## As$_4$S$_5$ in P2$_1$
PET-OMAD-S+D3(BJ) (machine-learned potential) results
wavenumber of the lowest-lying optical phonon at the Brillouin zone centre (negative if imaginary): 34.54 cm^-1